Calculated properties

NaMg2AlS4 in Cm, monoclinic was studied in r²SCAN+rVV10, where its volume equals 17.4 Å³/atom.
Within r²SCAN+U, Cs2BiCrF6 in I4/mmm, tetragonal is found to have a volume of 20.7 Å³/atom.
Within r²SCAN, OsReO4 in P21212 is found to have a volume of 10.3 Å³/atom.
Within r²SCAN, VOF2 in Fdd2, orthorhombic is found to have a volume of 16.6 Å³/atom.